First-principles data

| compound | theory | energy difference ΔE with respect to the Amm2 phase [meV per atom] |
|---|---|---|
| cubic double perovskite Ba2BiTaO6 | DFT-PBEsol | -106.6 |